Computed values

1. Ga6N5P (P-6m2): PET-OMat-S+D3(BJ) (machine-learned potential) (remark: without LO-TO splitting) top zone-centre optical mode 775 cm-1
2. Li4TaCo3O8 (R-3m), -1.5% uniaxial strain along [0001]: GGA-PBEsol largest atomic spin magnetic moment 2.677 Bohr magnetons, elastic strain energy 1.408 meV atom⁻¹, tension-positive uniaxial stress -2.963 GPa